Computed values

compound	symmetry	theory	result
Lu2Te3	No. 12	r2SCAN+D4	formation energy -1.51 eV/atom
Co2As2O7	No. 14	DFT (r2SCAN)	shear modulus 50 GPa; Young's modulus 130 GPa
CoNiBeSi	No. 99	DFT (r2SCAN)	bulk modulus 215 GPa
WRe4C3	No. 187	DFT (r2SCAN)	magnetic moment 0.00 μB/atom